Computed values

Task: estimate the r2SCAN+rVV10 result for the short-circuited Ru(0001)/Pca2_1-ZrO₂(111)/Ru(0001) heterostructure (10 cation planes thick, hcp Ru strained to fit the film, abrupt single-domain model, polarization counted from cubic fluorite) (remark: not checked against measurements).
Answer: min. principal electrode strain for lattice matching to the film (tensile > 0) 0.4 % and electrode ε1 (higher principal value, matched to film, tensile +) 3.1 %

Task: estimate the r2SCAN+rVV10 result for a short-circuited TaC(111)/Zn₀.₆₇Mg₀.₃₃O(0001)/TaC(111) capacitor with a wurtzite film and C-terminated electrodes (8 cation planes thick, ordered alloy with zigzag chains of the rarer cation, rock-salt TaC strained to fit the film, abrupt single-domain model) (remark: not checked against measurements).
Answer: min. principal electrode strain for lattice matching to the film (tensile > 0) 2.8 % and electrode ε1 (higher principal value, matched to film, tensile +) 2.8 %

Q: What does r2SCAN+rVV10 give for a shorted MIM capacitor with a wurtzite AlN(0001) dielectric and Nb(111) electrodes (8 cation planes thick, bcc Nb strained to fit the film, abrupt single-domain model) (remark: not checked against measurements)?
A: The min. principal electrode strain for lattice matching to the film (tensile > 0) is 1.6 % and the electrode ε1 (higher principal value, matched to film, tensile +) is 1.6 %.

Q: What does r2SCAN+rVV10 give for tetragonal (P4mm) PbZr₀.₅Ti₀.₅O₃(001) sandwiched between short-circuited Ag(001) electrodes (16 cation planes thick, ending in (Zr,Ti)O2 below and PbO above, ordered alloy, fcc Ag strained to fit the film, single domain) (remark: not checked against measurements)?
A: The min. principal electrode strain for lattice matching to the film (tensile > 0) is -2.4 % and the electrode ε1 (higher principal value, matched to film, tensile +) is -2.4 %.

Task: estimate the r2SCAN+rVV10 result for tetragonal (P4mm) KNbO₃(001) sandwiched between short-circuited Fe(001) electrodes (17 cation planes thick, ending in KO, bcc Fe strained to fit the film, abrupt single-domain model) (remark: not checked against measurements).
Answer: min. principal electrode strain for lattice matching to the film (tensile > 0) -1.8 % and electrode ε1 (higher principal value, matched to film, tensile +) -1.8 %